DFT results

Experimentally, unstrained SiC (α, P63mc) has a hole mass of 1 m_e (weighted average).
Q: What does GFN1-xTB (tight binding) give for 8H-SiC (P6$_3$mc) (+1.6% [1$\bar{1}$00] uniaxial strain)?
A: The hole mass (harmonic mean over directions) is 0.851 m_e.